Relaxed structures from a DFT study of an O vacancy near the interface of amorphous Al2O3 on monolayer MoS2

They can include metastable forms and reference structures, such as a clean host or a free molecule. Learned potentials proposed many of the starting structures, and made any amorphous part.

A periodic cell (Al60H8Mo16O93S32, charge +2), relaxed in HSE06+D3(BJ):
209
Lattice="12.6898 0 0 0 10.9897 0 0 0 19.6064" pbc="T T T"
S 10.015 1.75 1.573
S 0.471 1.762 1.635
S 3.672 1.754 1.567
S 6.841 1.753 1.563
S 2.075 4.499 1.583
S 5.254 4.496 1.567
S 8.428 4.497 1.564
S 11.606 4.5 1.566
S 0.498 7.247 1.559
S 3.677 7.235 1.564
S 6.841 7.242 1.571
S 10.007 7.251 1.567
S 2.094 9.988 1.586
S 5.263 9.989 1.562
S 8.428 9.988 1.568
S 11.572 9.988 1.588
Mo 2.09 0.842 3.11
Mo 5.255 0.834 3.1
Mo 8.424 0.831 3.101
Mo 11.587 0.824 3.125
Mo 0.49 3.601 3.135
Mo 3.671 3.581 3.109
Mo 6.842 3.583 3.105
Mo 10.018 3.591 3.105
Mo 2.086 6.336 3.104
Mo 5.256 6.322 3.108
Mo 8.429 6.325 3.103
Mo 11.601 6.334 3.095
Mo 0.482 9.07 3.103
Mo 3.686 9.063 3.101
Mo 6.846 9.077 3.106
Mo 10.005 9.076 3.12
S 3.677 1.747 4.638
S 6.839 1.75 4.641
S 10.005 1.758 4.635
S 5.257 4.492 4.648
S 8.429 4.496 4.645
S 11.591 4.528 4.639
S 0.495 7.244 4.641
S 3.673 7.24 4.646
S 6.844 7.243 4.643
S 10.015 7.24 4.641
S 2.082 9.976 4.606
S 5.259 9.993 4.641
S 0.493 1.751 4.657
S 2.091 4.513 4.653
S 8.421 9.996 4.653
S 11.595 9.982 4.658
H 1.999 10.679 6.611
H 8.334 6.993 6.792
H 8.851 1.673 6.953
O 11.399 3.454 7.308
H 3.17 2.268 7.366
O 2.213 2.588 7.409
O 2.193 10.88 7.536
O 8.514 6.861 7.731
O 10.518 9.073 7.744
O 9.336 1.561 7.77
O 4.706 2.044 7.849
O 11.636 6.477 7.759
O 12.267 0.609 7.853
O 0.675 8.837 7.917
Al 11.098 1.962 8.05
O 6.663 4.523 8.113
O 3.89 4.786 8.101
O 1.066 5.294 8.09
Al 12.01 4.775 8.194
Al 10.229 7.465 8.227
Al 1.244 1.305 8.289
Al 0.698 7.077 8.324
O 2.696 7.558 8.309
Al 11.945 9.845 8.27
Al 2.252 4.065 8.419
O 4.595 9.931 8.377
Al 5.262 3.589 8.465
O 5.601 7.118 8.542
Al 2.391 9.328 8.473
Al 7.115 6.074 8.61
Al 5.201 0.606 8.692
Al 3.944 6.42 8.742
O 6.853 1.118 9.167
O 0.46 2.713 9.287
Al 5.494 8.721 9.278
Al 8.623 1.432 9.418
O 2.263 1.082 9.737
O 10.652 1.914 9.801
O 11.564 4.678 9.923
O 10.11 7.115 9.935
O 0.19 7.248 10.042
O 2.671 3.787 10.11
O 12.01 9.928 10.073
O 9.33 10.95 10.128
O 6.838 9.323 10.185
O 2.119 9.608 10.248
O 5.27 3.373 10.299
O 7.573 6.25 10.321
O 4.859 0.539 10.523
O 3.687 6.181 10.508
Al 1.679 2.475 10.659
O 8.042 2.515 10.725
Al 11.809 3.025 10.691
Al 11.055 0.262 10.802
Al 6.262 1.898 10.835
Al 11.514 6.257 10.762
O 4.605 8.58 10.801
Al 3.103 0.109 10.922
Al 0.513 8.792 10.921
Al 8.203 10.004 10.994
Al 3.972 4.492 11.095
Al 8.951 7.083 11.328
O 12.457 1.188 11.427
Al 3.359 7.612 11.573
Al 5.577 9.934 11.63
Al 6.824 5.674 11.768
O 9.135 8.782 11.816
O 7.062 0.17 11.863
O 0.566 3.299 11.858
Al 8.847 3.127 12.124
O 10.586 3.377 12.09
O 10.181 6.094 12.136
O 1.705 7.922 12.139
O 2.571 1.674 12.152
O 5.293 5.042 12.286
O 12.53 5.693 12.3
O 12.004 8.432 12.364
O 3.86 10.305 12.379
O 10.481 10.845 12.537
O 7.679 4.338 12.615
O 2.895 4.391 12.643
O 7.72 6.787 12.794
Al 0.674 1.619 12.896
O 6.023 2.278 12.867
Al 10.489 9.119 13.006
Al 1.008 4.463 13.126
Al 10.964 4.829 13.102
O 6.211 9.108 13.108
Al 0.415 7.176 13.152
O 4.009 7.195 13.229
Al 7.172 1.026 13.4
O 8.747 1.868 13.365
Al 5.947 3.941 13.56
O 1.34 0.062 13.707
Al 3.159 2.733 13.652
Al 10.306 1.083 13.765
Al 3.081 10.841 13.8
Al 8.177 5.613 14.044
Al 3.398 5.662 13.954
O 11.98 1.57 14.14
O 1.572 5.902 14.142
Al 4.906 8.468 14.073
O 1.458 2.882 14.169
O 9.632 4.607 14.31
O 12.194 4.351 14.355
O 4.353 3.879 14.514
O 9.443 8.65 14.453
O 3.734 1.282 14.588
O 12.091 7.161 14.708
Al 7.533 9.128 14.712
O 6.713 4.944 14.822
O 7.01 10.956 14.759
O 3.674 9.544 14.872
O 11.688 9.791 14.976
Al 0.267 10.965 15.091
O 9.765 0.475 15.285
Al 12.602 2.834 15.429
O 6.053 8.266 15.392
Al 0.047 5.647 15.695
O 3.785 6.002 15.667
O 8.51 6.465 15.656
Al 10.148 7.126 15.749
Al 12.549 8.396 16.014
Al 10.065 9.813 16.041
Al 9.912 4.323 16.066
O 1.196 9.613 16.102
O 0.552 1.294 16.266
Al 4.117 1.44 16.309
O 10.82 2.82 16.322
Al 4.303 4.444 16.43
O 10.993 5.661 16.395
O 8.256 9.631 16.392
O 0.675 4.13 16.529
Al 2.915 9.557 16.454
Al 7.131 0.043 16.59
Al 7.121 5.493 16.561
O 1 6.983 16.641
O 5.839 1.459 16.678
Al 9.901 1.389 16.773
O 3.352 2.945 16.752
O 10.888 8.337 16.774
O 8.327 4.079 16.864
Al 2.718 6.661 16.959
Al 7.035 2.803 17.078
O 5.877 4.122 17.118
Al 5.598 8.115 17.086
O 3.081 0.213 17.153
O 3.685 8.172 17.25
O 8.185 1.44 17.256
O 10.59 10.959 17.533
Al 2.005 3.762 17.578
O 6.351 6.686 17.559
O 5.934 9.86 17.568
Al 1.435 0.793 17.681
O 2.991 5.169 17.842
H 11.373 10.804 18.09
H 5.551 10.195 18.385
O 1.599 2.356 18.581
O 0.424 10.748 18.593
H 0.705 10.213 19.334
H 1.08 2.351 19.407

A periodic cell (Al60H8Mo16O93S32), relaxed in HSE06+D3(BJ):
209
Lattice="12.6898 0 0 0 10.9897 0 0 0 19.6064" pbc="T T T"
S 0.407 7.222 1.549
S 0.38 1.747 1.627
S 3.581 1.734 1.565
S 6.747 1.731 1.564
S 9.917 1.73 1.572
S 1.981 4.472 1.589
S 5.158 4.473 1.566
S 8.331 4.476 1.563
S 11.513 4.477 1.563
S 3.585 7.213 1.561
S 6.745 7.221 1.571
S 9.91 7.232 1.563
S 2.005 9.964 1.576
S 5.169 9.968 1.566
S 8.331 9.97 1.568
S 11.477 9.972 1.579
Mo 1.996 0.82 3.102
Mo 5.163 0.813 3.102
Mo 8.327 0.812 3.104
Mo 11.495 0.807 3.12
Mo 0.397 3.579 3.137
Mo 3.576 3.56 3.112
Mo 6.746 3.561 3.106
Mo 9.921 3.571 3.103
Mo 1.992 6.312 3.1
Mo 5.161 6.3 3.109
Mo 8.333 6.305 3.102
Mo 11.508 6.315 3.088
Mo 3.59 9.041 3.101
Mo 0.388 9.05 3.09
Mo 6.752 9.055 3.109
Mo 9.912 9.058 3.116
S 3.581 1.722 4.636
S 6.744 1.729 4.645
S 9.91 1.739 4.637
S 5.162 4.47 4.649
S 8.334 4.475 4.645
S 11.495 4.511 4.635
S 0.401 7.226 4.631
S 3.576 7.217 4.646
S 6.749 7.22 4.644
S 9.925 7.221 4.635
S 1.981 9.953 4.595
S 5.163 9.971 4.643
S 11.507 9.963 4.648
S 0.403 1.729 4.654
S 1.996 4.493 4.656
S 8.329 9.975 4.653
H 1.989 10.619 6.6
H 8.345 6.963 6.782
H 9.056 1.94 7.061
H 3.232 2.312 7.341
O 11.413 3.496 7.325
O 2.267 2.617 7.376
O 2.288 10.883 7.479
O 11.672 6.557 7.698
O 8.531 6.877 7.723
O 10.581 9.121 7.658
O 12.363 0.629 7.838
O 4.741 2.029 7.803
O 9.466 1.635 7.871
O 0.77 8.875 7.869
O 6.65 4.553 8.041
O 3.875 4.777 8.13
Al 12.031 4.869 8.124
O 1.096 5.327 8.069
Al 1.352 1.299 8.241
Al 11.263 2.018 8.167
Al 10.254 7.531 8.188
Al 12.019 9.857 8.227
Al 0.786 7.125 8.308
O 2.746 7.56 8.334
Al 5.268 3.59 8.438
O 4.571 9.893 8.445
Al 2.223 4.044 8.484
Al 2.525 9.36 8.486
Al 7.135 6.069 8.626
O 5.63 7.132 8.598
Al 5.182 0.606 8.718
Al 3.976 6.405 8.785
O 6.851 1.071 9.15
O 0.513 2.751 9.215
Al 8.573 1.4 9.412
Al 5.535 8.724 9.384
O 2.372 1.094 9.677
O 10.873 1.921 9.921
O 11.589 4.811 9.851
O 10.117 7.209 9.891
O 0.247 7.3 10.006
O 12.041 9.899 10.01
O 9.378 0.025 10.165
O 5.279 3.36 10.23
O 2.651 3.746 10.166
O 2.169 9.645 10.246
O 7.609 6.189 10.325
O 6.892 9.352 10.26
O 4.878 0.531 10.526
O 3.726 6.147 10.54
Al 1.632 2.378 10.656
O 8.052 2.561 10.656
Al 11.806 3.253 10.671
Al 11.539 6.386 10.738
Al 11.227 0.281 10.805
Al 6.249 1.895 10.888
O 4.657 8.562 10.897
Al 0.589 8.834 10.907
Al 3.14 0.131 10.955
Al 4.016 4.436 11.121
Al 8.247 10.098 11.095
Al 8.954 7.141 11.317
O 0.143 0.948 11.379
Al 3.436 7.546 11.641
Al 5.644 9.96 11.74
O 0.517 3.25 11.833
Al 6.854 5.605 11.798
O 9.187 8.83 11.843
O 7.079 0.199 11.989
O 10.585 3.521 12.023
O 2.618 1.66 12.145
Al 8.87 3.13 12.073
O 10.258 6.219 12.082
O 1.775 7.918 12.128
O 12.583 5.696 12.24
O 5.338 4.953 12.3
O 12.074 8.424 12.315
O 3.917 10.338 12.424
O 10.642 10.837 12.488
O 2.889 4.373 12.642
O 5.919 2.277 12.674
O 7.732 4.312 12.684
O 7.762 6.792 12.739
Al 0.759 1.544 12.905
Al 10.576 9.122 13.028
Al 1.018 4.432 13.09
Al 10.979 4.94 13.068
Al 0.473 7.162 13.118
O 8.843 1.836 13.241
O 6.226 9.031 13.17
O 4.025 7.131 13.319
Al 7.121 1.267 13.645
Al 3.201 2.706 13.616
Al 10.343 1.054 13.701
Al 6.107 3.803 13.706
O 1.41 0.027 13.767
Al 3.142 10.825 13.861
Al 3.402 5.591 14.007
O 12.017 1.549 14.073
O 1.48 2.856 14.129
Al 8.142 5.722 14.092
O 1.573 5.88 14.125
Al 4.924 8.414 14.145
O 12.201 4.347 14.295
O 9.678 4.818 14.28
O 4.349 3.869 14.474
O 9.481 8.645 14.452
O 3.72 1.293 14.645
O 12.106 7.144 14.646
Al 7.513 9.132 14.734
O 6.587 5.233 14.782
O 6.982 10.9 14.773
O 3.67 9.502 14.918
O 11.725 9.743 14.883
Al 0.269 10.944 15.085
O 9.804 0.416 15.192
Al 12.607 2.828 15.371
O 6.043 8.246 15.472
Al 0.072 5.641 15.646
O 8.484 6.567 15.695
Al 10.148 7.121 15.735
O 3.655 5.844 15.801
Al 9.947 4.34 15.991
Al 12.552 8.371 15.966
Al 10.044 9.791 16.005
O 0.518 1.287 16.241
O 10.823 2.808 16.199
Al 4.441 4.314 16.237
O 1.158 9.622 16.175
Al 7.034 2.728 16.325
Al 4.08 1.426 16.385
O 11.029 5.669 16.382
O 8.26 9.617 16.403
O 0.691 4.112 16.462
Al 2.889 9.521 16.492
Al 7.083 0.014 16.614
Al 9.852 1.395 16.648
Al 7.12 5.478 16.568
O 0.982 6.999 16.593
O 8.363 4.111 16.681
O 10.912 8.344 16.745
O 5.742 1.285 16.777
O 3.37 3.004 16.811
O 5.949 4.045 16.983
O 8.156 1.446 17.064
Al 2.652 6.607 17.088
O 3.014 0.193 17.193
Al 5.594 8.061 17.158
O 3.653 8.132 17.292
O 10.568 0 17.463
Al 1.984 3.821 17.599
O 6.331 6.622 17.632
Al 1.369 0.787 17.669
O 5.978 9.762 17.68
H 11.338 10.863 18.041
O 2.629 5.287 18.189
H 5.482 10.185 18.384
O 1.54 2.363 18.547
O 0.34 10.84 18.673
H 0.602 10.057 19.152
H 1.016 2.37 19.363

A periodic cell (Al60H8Mo16O93S32, charge +1, net moment 1 μB), relaxed in HSE06+D3(BJ):
209
Lattice="12.6898 0 0 0 10.9897 0 0 0 19.6064" pbc="T T T"
S 0.489 1.716 1.645
S 3.687 1.707 1.583
S 6.855 1.704 1.583
S 10.027 1.702 1.588
S 2.091 4.446 1.604
S 5.267 4.446 1.584
S 8.44 4.448 1.58
S 11.621 4.451 1.578
S 0.515 7.196 1.568
S 3.692 7.186 1.577
S 6.854 7.192 1.587
S 10.018 7.204 1.579
S 2.107 9.939 1.593
S 5.276 9.942 1.58
S 8.439 9.942 1.584
S 11.585 9.941 1.599
Mo 2.104 0.792 3.123
Mo 5.269 0.785 3.119
Mo 8.437 0.783 3.119
Mo 11.603 0.777 3.136
Mo 3.684 3.532 3.129
Mo 6.856 3.534 3.124
Mo 10.032 3.544 3.119
Mo 2.1 6.286 3.117
Mo 5.269 6.272 3.125
Mo 8.442 6.276 3.118
Mo 11.616 6.287 3.104
Mo 0.496 9.022 3.112
Mo 3.698 9.014 3.115
Mo 6.859 9.029 3.123
Mo 10.018 9.028 3.133
Mo 0.506 3.553 3.151
S 10.023 1.711 4.649
S 11.605 4.484 4.649
S 2.093 9.925 4.618
S 0.508 1.702 4.67
S 3.688 1.696 4.655
S 6.853 1.701 4.661
S 5.271 4.444 4.666
S 8.444 4.448 4.662
S 2.103 4.466 4.671
S 0.508 7.196 4.651
S 3.685 7.191 4.661
S 6.857 7.194 4.658
S 10.032 7.192 4.653
S 5.271 9.943 4.657
S 8.436 9.946 4.669
S 11.612 9.934 4.667
H 1.976 10.675 6.612
H 8.319 7 6.777
H 8.845 1.681 6.952
O 11.397 3.469 7.297
H 3.186 2.287 7.362
O 2.228 2.609 7.399
O 2.203 10.9 7.523
O 11.644 6.499 7.732
O 8.511 6.881 7.715
O 10.54 9.094 7.704
O 12.277 0.63 7.836
O 9.331 1.576 7.768
O 4.712 2.05 7.83
O 0.703 8.86 7.898
Al 11.098 1.975 8.041
O 6.651 4.552 8.063
O 3.885 4.805 8.092
O 1.072 5.314 8.072
Al 12.016 4.797 8.17
Al 10.234 7.49 8.196
Al 11.966 9.859 8.249
Al 1.257 1.325 8.275
Al 0.717 7.1 8.311
O 2.707 7.573 8.322
Al 5.262 3.606 8.441
Al 2.249 4.078 8.426
O 4.562 9.931 8.414
Al 2.432 9.355 8.481
Al 7.115 6.086 8.605
O 5.605 7.143 8.564
Al 5.185 0.62 8.708
Al 3.951 6.431 8.755
O 6.841 1.117 9.17
O 0.479 2.744 9.261
Al 5.492 8.736 9.328
Al 8.601 1.441 9.413
O 2.28 1.103 9.721
O 10.668 1.928 9.788
O 11.567 4.702 9.894
O 10.107 7.147 9.898
O 0.194 7.27 10.02
O 12.015 9.94 10.046
O 2.678 3.809 10.117
O 9.319 10.975 10.131
O 6.84 9.349 10.221
O 5.27 3.396 10.256
O 7.58 6.228 10.311
O 2.119 9.64 10.25
O 4.853 0.555 10.526
O 3.706 6.187 10.52
Al 1.681 2.49 10.644
O 8.035 2.558 10.69
Al 11.81 3.053 10.673
Al 11.51 6.284 10.732
Al 11.063 0.274 10.779
O 4.606 8.591 10.848
Al 3.106 0.134 10.934
Al 6.245 1.927 10.854
Al 0.524 8.81 10.909
Al 8.205 10.044 11.044
Al 3.998 4.495 11.108
Al 8.951 7.112 11.306
O 12.483 1.198 11.388
Al 3.376 7.594 11.605
Al 5.591 9.958 11.681
O 0.564 3.313 11.834
Al 6.836 5.657 11.773
O 9.161 8.803 11.81
O 7.064 0.176 11.936
O 2.571 1.689 12.133
Al 8.85 3.142 12.097
O 10.586 3.414 12.062
O 10.196 6.124 12.081
O 1.716 7.922 12.128
O 5.317 5.011 12.287
O 12.533 5.706 12.266
O 12.02 8.449 12.34
O 3.869 10.343 12.401
O 10.514 10.854 12.5
O 5.971 2.286 12.732
O 7.692 4.337 12.656
O 2.884 4.412 12.65
O 7.74 6.805 12.751
Al 0.672 1.626 12.873
Al 10.515 9.142 13.024
Al 0.993 4.472 13.107
Al 10.956 4.872 13.072
Al 0.406 7.183 13.128
O 6.196 9.073 13.132
O 8.768 1.866 13.3
O 3.992 7.177 13.283
Al 7.134 1.125 13.486
Al 3.154 2.725 13.624
Al 6.03 3.898 13.603
O 1.333 0.066 13.682
Al 10.303 1.088 13.719
Al 3.07 10.844 13.822
Al 3.348 5.661 13.986
O 11.976 1.574 14.101
O 1.45 2.888 14.142
Al 8.149 5.694 14.066
O 1.534 5.921 14.128
Al 4.891 8.464 14.106
O 12.179 4.357 14.32
O 9.638 4.721 14.288
O 9.422 8.679 14.439
O 4.37 3.845 14.465
O 3.683 1.296 14.62
O 12.04 7.155 14.669
Al 7.5 9.14 14.72
O 6.612 5.158 14.788
O 6.959 10.938 14.761
O 3.641 9.538 14.884
O 11.675 9.775 14.89
Al 0.236 10.97 15.052
O 9.762 0.456 15.222
Al 12.589 2.841 15.4
O 6.018 8.267 15.429
Al 0.035 5.652 15.672
O 8.493 6.54 15.665
Al 10.153 7.124 15.732
O 3.646 5.867 15.759
Al 9.916 4.336 16.024
Al 12.526 8.4 15.97
Al 10.02 9.809 16.002
O 1.152 9.633 16.09
O 0.515 1.293 16.235
Al 4.414 4.337 16.226
O 10.805 2.818 16.254
Al 4.06 1.445 16.353
O 10.996 5.666 16.397
O 8.226 9.638 16.392
O 0.672 4.13 16.483
Al 2.868 9.543 16.462
Al 7.072 0.036 16.6
Al 7.03 2.776 16.649
Al 7.115 5.518 16.563
O 0.957 7.016 16.592
O 5.75 1.374 16.745
Al 9.857 1.396 16.697
O 10.879 8.359 16.742
O 3.352 3.017 16.781
O 8.335 4.12 16.767
O 5.907 4.108 17.034
O 8.152 1.445 17.148
Al 2.636 6.628 17.062
Al 5.566 8.099 17.12
O 3.014 0.21 17.166
O 3.639 8.15 17.25
O 10.56 10.976 17.477
Al 1.979 3.831 17.603
O 6.333 6.679 17.596
O 5.921 9.82 17.619
Al 1.37 0.802 17.665
O 2.666 5.296 18.143
H 11.327 10.821 18.054
H 5.488 10.201 18.387
O 1.55 2.371 18.546
O 0.368 10.775 18.608
H 0.665 10.19 19.302
H 1.068 2.367 19.39
